crystal, space group, case, lab value, theory, calculated energy band gap [eV]
InS, P63/mmc, "two-dimensional structure, 1 monolayer", "bulk InS (orthorhombic, Pnnm): band gap = 1.9 eV", HSE06@PBE, 2.63